crystal & system & functional & remark & stable defect charge at E$_{F}$ − E$_{V}$ = 0, with E$_{V}$ that of a-ZrO$_{2}$ [e] & most stable charge state when E$_{F}$ lies at the CBM of a-ZrO$_{2}$ [e] \\
\hline
interstitial O near the interface of amorphous ZrO2 on amorphous Al2O3 & 0.9 Å into the amorphous Al2O3 from interface 1, bonded to 2 Al + 1 Zr at charge +2, bonded to 3 Al at charge -2 & HSE06 & one site in one model; shallow levels aren't counted; the defect moves or rebonds away from this site; its depth differs with its charge & 2 & -2 \\
oxygen vacancy near the a-ZrO$_{2}$/a-SiO$_{2}$ interface & interface 2, depth 0.3 Å into a-SiO$_{2}$, CN(Si) = 1, CN(Zr) = 2 & HSE06 & one site in one model; shallow levels aren't counted; includes a wider rearrangement of the stack & 2 & 0.00 \\